First-principles data

Formula	Space group	System	Method	Remark	Reduction in lattice thermal conductivity at room temperature [%]	Added lattice thermal resistivity Δ(1/κL) at room temperature [m K/kW]
bixbyite In2O3	No. 206	Ir-on-In substitution, In site with S6 point symmetry, q = +1, N_unpaired = 1, no scattering by free carriers, 1×10²⁰ defects per cm³	r2SCAN + T-matrix and Boltzmann transport	this method missed its lab check on dopants that give free carriers; the defect's scattering is probably a little low; leaves out scattering by the defect's spin or reorientation	5.7	4.5
rutile SnO2	P42/mnm	Ga on Sn's site, charge +1, no free-carrier scattering, 1e20 defects/cm³, averaged over directions	HSE06 (partly with r2SCAN force constants) + T-matrix and Boltzmann transport	the same calculation in r2SCAN missed its lab check on dopants that give free carriers; the defect's scattering is probably a little low	33	10
tetragonal GeO2	-	Al interstitial, defects of charge +3 at 1×10²⁰ cm⁻³, no scattering by free electrons or holes, mean over crystal directions	r2SCAN + T-matrix and Boltzmann transport	this method missed its lab check on dopants that give free carriers; the defect's scattering is probably a little low	42	13
monoclinic ZrO2	-	H-on-O substitution, three-coordinate oxygen site, charge state -1, defect density 1 × 10^20 cm^-3, without electron-phonon scattering, orientationally averaged	HSE06 (partly with r2SCAN force constants) + T-matrix and Boltzmann transport	the same calculation in r2SCAN missed its lab check on dopants that give free carriers; the defect's scattering is probably a little low; the change in the bonds probably reaches beyond the atoms calculated; the host's anharmonic force constants fit less well than usual	14	16
β-SiC	-	Li-on-Si substitution, charge state -1, 2 unpaired electrons, free-carrier scattering neglected, defect concentration 1 × 10²⁰ cm⁻³	HSE06 (partly with r2SCAN force constants) + T-matrix and Boltzmann transport	the same calculation in r2SCAN missed its lab check on dopants that give free carriers; the defect's scattering is probably a little low; leaves out scattering by the defect's spin or reorientation; may not be converged in the phonon mesh; rough, as its electronic state depends on the k-points	55	2.3
beta-Ga2O3	C2/m	interstitial C, charge +4, no free-carrier scattering, 1e20 defects/cm³, averaged over directions	PBEsol (partly with r2SCAN force constants) + T-matrix and Boltzmann transport	the same calculation in r2SCAN missed its lab check on dopants that give free carriers; the defect's scattering is probably a little low; probably a little high, from the phonon mesh; rough, as a distortion around the defect is nearly unstable	48	56
zincblende AlSb	-	Na-on-Al substitution, defect charge -2, concentration 1e20 cm⁻³, carrier-phonon scattering not included	r2SCAN + T-matrix and Boltzmann transport	this method missed its lab check on dopants that give free carriers; the defect's scattering is probably a little low	73	43
zincblende ZnSe	-	H-on-Se substitution, off-centre H configuration, q = +1, n_def = 1 × 10^20 cm^-3, phonon–electron scattering omitted	HSE06 (partly with r2SCAN force constants) + T-matrix and Boltzmann transport	the same calculation in r2SCAN missed its lab check on dopants that give free carriers; the defect's scattering is probably a little low	46	49
wurtzite ZnO	P63mc	Au on Zn's site, charge +1, Au relaxed off the site, no free-carrier scattering, 1e20 defects/cm³, averaged over directions	PBEsol (partly with r2SCAN force constants) + T-matrix and Boltzmann transport	the same calculation in r2SCAN missed its lab check on dopants that give free carriers; the defect's scattering is probably a little low; sensitive to a small gap between the defect's levels	45	18
zincblende BP	-	Al interstitial, net charge +2, 1 unpaired e⁻, 1E20 defects/cc, free-carrier scattering omitted	PBEsol (partly with r2SCAN force constants) + T-matrix and Boltzmann transport	the same calculation in r2SCAN missed its lab check on dopants that give free carriers; leaves out scattering by the defect's spin or reorientation; from a small supercell, whose images affect the defect strongly; sensitive to a small gap between the defect's levels	55	2.5
ZB InP	-	As-on-In substitution, net charge +1, 1 unpaired e⁻, 1E20 defects/cc, free-carrier scattering omitted	PBEsol (partly with r2SCAN force constants) + T-matrix and Boltzmann transport	the same calculation in r2SCAN missed its lab check on dopants that give free carriers; the defect's scattering is probably a little low; leaves out scattering by the defect's spin or reorientation; from a small supercell, whose images affect the defect strongly	63	33
zincblende InAs	No. 216	W-on-In substitution, charge state +1, 2 unpaired electrons, free-carrier scattering neglected, defect concentration 1 × 10²⁰ cm⁻³	PBEsol (partly with r2SCAN force constants) + T-matrix and Boltzmann transport	the same calculation in r2SCAN missed its lab check on dopants that give free carriers; the defect's scattering is probably a little low; leaves out scattering by the defect's spin or reorientation; the host's gap nearly or wholly closes in this functional	32	23
cubic C	No. 227	substitutional Zn, neutral defect with 2 unpaired electrons, concentration 1 × 10²⁰ cm⁻³	PBEsol (partly with r2SCAN force constants) + T-matrix and Boltzmann transport	the same calculation in r2SCAN missed its lab check; leaves out scattering by the defect's spin or reorientation; rough, as its spin state depends on the k-points	88	3.1